Computed values

compound, space group, system, functional, remark, result
cubic LiHfRhSn, "F-43m, cubic", -, DFT-LDA, -, Hill shear modulus 77.03 GPa; VRH Young's modulus 197.8 GPa; elastic tensor component C11 217.6 GPa; elastic tensor component C12 119.7 GPa; elastic tensor component C44 104.4 GPa
tetragonal LiReO4, "I4_1cd, tetragonal", -, r2SCAN meta-GGA, -, Hill shear modulus 11.37 GPa; VRH Young's modulus 30.27 GPa; elastic tensor component C11 42.96 GPa; elastic tensor component C12 17.08 GPa; elastic tensor component C13 27.27 GPa
orthorhombic Ca2PtO4, "Cmmm, orthorhombic", -, MACE-MPA-0 (machine-learned potential), -, Hill shear modulus 47.82 GPa; VRH Young's modulus 123.2 GPa; Poisson's ratio νH in the Hill approximation 0.287; polycrystalline longitudinal sound velocity 5.393 km/s; transverse acoustic velocity vT in polycrystalline form 2.945 km/s; Debye temperature (elastic) 400.1 K
orthorhombic Ag2Cu7, "Immm, orthorhombic", -, EAM (force field), -, Hill shear modulus 33.36 GPa; VRH Young's modulus 91.56 GPa; Poisson's ratio νH in the Hill approximation 0.372; polycrystalline longitudinal sound velocity 4.248 km/s; transverse acoustic velocity vT in polycrystalline form 1.915 km/s; Debye temperature (elastic) 270.7 K
LaSc4Ga5, P4/mmm, -, PET-OMAD-S (machine-learned potential), -, Hill shear modulus 31.35 GPa; VRH Young's modulus 82.61 GPa; elastic tensor component C11 86.25 GPa; elastic tensor component C12 66.50 GPa; elastic tensor component C13 70.34 GPa; elastic tensor component C33 94.33 GPa
orthorhombic RbInTe, "Cmcm, orthorhombic", -, PET-OMat-S (machine-learned potential), -, Hill shear modulus 9.41 GPa; VRH Young's modulus 23.82 GPa; Poisson's ratio νH in the Hill approximation 0.266; polycrystalline longitudinal sound velocity 2.586 km/s; transverse acoustic velocity vT in polycrystalline form 1.460 km/s; Debye temperature (elastic) 140.1 K
orthorhombic FeCo4Cu3, "Pmmm, orthorhombic", -, EAM (force field), -, Hill shear modulus 56.07 GPa; VRH Young's modulus 148.8 GPa; Poisson's ratio νH in the Hill approximation 0.327; polycrystalline longitudinal sound velocity 4.988 km/s; transverse acoustic velocity vT in polycrystalline form 2.532 km/s; Debye temperature (elastic) 374.9 K
tetragonal TiAg3, "I4/mmm, tetragonal", -, EAM (force field), -, Hill shear modulus 30.94 GPa; VRH Young's modulus 84.77 GPa; elastic tensor component C11 128.4 GPa; elastic tensor component C12 99.71 GPa; elastic tensor component C13 97.87 GPa; elastic tensor component C33 128.7 GPa
Mn3Ga, Pm-3m, -, r2SCAN meta-GGA, doubtful: the cell is unstable against strain in DFT, Hill shear modulus 64.46 GPa; VRH Young's modulus 161.1 GPa; elastic tensor component C11 164.8 GPa; elastic tensor component C12 78.41 GPa; elastic tensor component C44 84.30 GPa; Poisson's ratio νH in the Hill approximation 0.250
tetragonal BaW7O9, "P4/mmm, tetragonal", -, PET-OMAD-S (machine-learned potential), -, Hill shear modulus 108.2 GPa; VRH Young's modulus 283.2 GPa; elastic tensor component C11 538.0 GPa; elastic tensor component C12 140.9 GPa; elastic tensor component C13 128.0 GPa; elastic tensor component C33 386.3 GPa
rhombohedral Mg7SnO8, "R-3m, rhombohedral", -, MACE-MPA-0 (machine-learned potential), -, Hill shear modulus 61.97 GPa; VRH Young's modulus 162.2 GPa; elastic tensor component C11 270.9 GPa; elastic tensor component C12 86.53 GPa; elastic tensor component C13 64.19 GPa; elastic tensor component C33 300.7 GPa
trigonal CuPdAu7, "P-31c, trigonal", -, PET-OMAD-S (machine-learned potential), -, Hill shear modulus 26.50 GPa; VRH Young's modulus 75.47 GPa; highest Γ-point phonon frequency of the simulation cell 181.4 1/cm; ΔE relative to the P312 configuration 2.272 meV/atom; Poisson's ratio νH in the Hill approximation 0.424; polycrystalline longitudinal sound velocity 3.368 km/s
trigonal CdBi2O6, "P-31m, trigonal", -, PET-OMat-S (machine-learned potential), -, Hill shear modulus 34.50 GPa; VRH Young's modulus 91.66 GPa; elastic tensor component C11 181.8 GPa; elastic tensor component C12 101.7 GPa; elastic tensor component C13 52.72 GPa; elastic tensor component C33 94.84 GPa
orthorhombic CoAlSi, "Pnma, orthorhombic", -, PET-OMat-S (machine-learned potential), -, Hill shear modulus 76.16 GPa; VRH Young's modulus 191.6 GPa; Poisson's ratio νH in the Hill approximation 0.258; polycrystalline longitudinal sound velocity 7.088 km/s; transverse acoustic velocity vT in polycrystalline form 4.048 km/s; Debye temperature (elastic) 561.4 K
triclinic C42F28, "P-1, triclinic", -, SevenNet-0+D3(BJ) (machine-learned potential), doubtful: it relaxed to a cell whose proportions differ from the given one's by over 8%, Hill shear modulus 2.74 GPa; VRH Young's modulus 7.43 GPa; Poisson's ratio νH in the Hill approximation 0.356
tetragonal LaMnSb2, "P4/nmm, tetragonal", -, PET-OMat-S (machine-learned potential), -, Hill shear modulus 33.89 GPa; VRH Young's modulus 81.97 GPa; Poisson's ratio νH in the Hill approximation 0.209; polycrystalline longitudinal sound velocity 3.640 km/s; transverse acoustic velocity vT in polycrystalline form 2.207 km/s; Debye temperature (elastic) 244.8 K
rhombohedral Ga5P2BiSb2, "R3m, rhombohedral", -, SevenNet-0 (machine-learned potential), -, Hill shear modulus 16.70 GPa; VRH Young's modulus 44.48 GPa; elastic tensor component C11 65.22 GPa; elastic tensor component C12 31.36 GPa; elastic tensor component C13 31.07 GPa; elastic tensor component C33 80.55 GPa
LuFeSi, P-62m, -, PET-OMat-S (machine-learned potential), -, Hill shear modulus 58.09 GPa; VRH Young's modulus 148.9 GPa; structural energy difference relative to the Pnma form 72.17 meV/atom; Poisson's ratio νH in the Hill approximation 0.281; polycrystalline longitudinal sound velocity 4.714 km/s; transverse acoustic velocity vT in polycrystalline form 2.600 km/s
orthorhombic Ti6Co5Ni, "Immm, orthorhombic", -, EAM (force field), -, Hill shear modulus 31.45 GPa; VRH Young's modulus 87.26 GPa; Poisson's ratio νH in the Hill approximation 0.387; polycrystalline longitudinal sound velocity 5.227 km/s; transverse acoustic velocity vT in polycrystalline form 2.243 km/s; Debye temperature (elastic) 311.8 K
tetragonal TaPd2Au, "I4/mmm, tetragonal", -, PET-OMat-S (machine-learned potential), -, Hill shear modulus 67.65 GPa; VRH Young's modulus 182.2 GPa; elastic tensor component C11 256.7 GPa; elastic tensor component C12 195.4 GPa; elastic tensor component C13 147.7 GPa; elastic tensor component C33 288.3 GPa
rhombohedral Cd4La3YPd8, "R-3m, rhombohedral", -, PET-OMat-S (machine-learned potential), -, Hill shear modulus 26.00 GPa; VRH Young's modulus 69.33 GPa; elastic tensor component C11 125.3 GPa; elastic tensor component C12 67.14 GPa; elastic tensor component C13 46.92 GPa; elastic tensor component C33 78.91 GPa
tetragonal Sn2ZrO4, "P4_2/mbc, tetragonal", -, r2SCAN meta-GGA, -, Hill shear modulus 19.26 GPa; VRH Young's modulus 52.37 GPa; elastic tensor component C11 67.76 GPa; elastic tensor component C12 64.48 GPa; elastic tensor component C13 33.55 GPa
ZnBi2Te, R3m, -, PBEsol+D3, -, Hill shear modulus 15.29 GPa; VRH Young's modulus 40.77 GPa; elastic tensor component C11 64.95 GPa; elastic tensor component C12 32.22 GPa; elastic tensor component C13 28.32 GPa; elastic tensor component C33 59.52 GPa
PtGe4, P3121, -, SevenNet-0 (machine-learned potential), -, Hill shear modulus 14.68 GPa; VRH Young's modulus 41.63 GPa; elastic tensor component C11 99.63 GPa; elastic tensor component C12 73.26 GPa; elastic tensor component C13 77.20 GPa; elastic tensor component C33 107.3 GPa
AgCdInSe3, Cc, -, SevenNet-l3i5+D3(BJ) (machine-learned potential), -, Hill shear modulus 11.19 GPa; VRH Young's modulus 31.19 GPa; highest Γ-point phonon frequency of the simulation cell 212.5 1/cm; energy relative to the Cm ordering with 71% unlike pairs -0.702 meV/atom; Poisson's ratio νH in the Hill approximation 0.394; polycrystalline longitudinal sound velocity 3.366 km/s
orthorhombic Ta3W3Cr2, "Immm, orthorhombic", -, MACE-MPA-0 (machine-learned potential), -, Hill shear modulus 120.6 GPa; VRH Young's modulus 317.8 GPa; Poisson's ratio νH in the Hill approximation 0.318; polycrystalline longitudinal sound velocity 5.356 km/s; transverse acoustic velocity vT in polycrystalline form 2.768 km/s; Debye temperature (elastic) 367.6 K
orthorhombic C2N2Te3, "Pnma, orthorhombic", -, rVV10, -, Hill shear modulus 6.90 GPa; VRH Young's modulus 17.77 GPa; Poisson's ratio νH in the Hill approximation 0.289
tetragonal TiZnCd2, "P4/mmm, tetragonal", cell parameters taken from TiZnIn2, SevenNet-l3i5 (machine-learned potential), -, Hill shear modulus 20.25 GPa; VRH Young's modulus 54.45 GPa; elastic tensor component C11 73.76 GPa; elastic tensor component C12 42.38 GPa; elastic tensor component C13 54.10 GPa; elastic tensor component C33 81.92 GPa
tetragonal ordered Ba0.5Sr0.5O, "P4/mmm, tetragonal", -, r2SCAN meta-GGA, -, Hill shear modulus 45.61 GPa; VRH Young's modulus 115.6 GPa; elastic tensor component C11 141.9 GPa; elastic tensor component C12 57.58 GPa; elastic tensor component C13 48.61 GPa
rhombohedral Co2Pt3Cu2, "R3m, rhombohedral", -, PET-OMat-S (machine-learned potential), -, Hill shear modulus 81.15 GPa; VRH Young's modulus 212.8 GPa; elastic tensor component C11 342.5 GPa; elastic tensor component C12 135.1 GPa; elastic tensor component C13 111.3 GPa; elastic tensor component C33 295.0 GPa
tetragonal Ag12Bi3Sn, "P4/mmm, tetragonal", -, PET-OMat-S (machine-learned potential), -, Hill shear modulus 19.26 GPa; VRH Young's modulus 52.83 GPa; elastic tensor component C11 90.12 GPa; elastic tensor component C12 57.59 GPa; elastic tensor component C13 57.60 GPa; elastic tensor component C33 90.77 GPa
Pb5SnSe3S3, P4/mmm, -, PET-MAD-S 1.6 (machine-learned potential), -, Hill shear modulus 24.94 GPa; VRH Young's modulus 64.47 GPa; elastic tensor component C11 84.69 GPa; elastic tensor component C12 54.36 GPa; elastic tensor component C13 16.85 GPa; elastic tensor component C33 120.7 GPa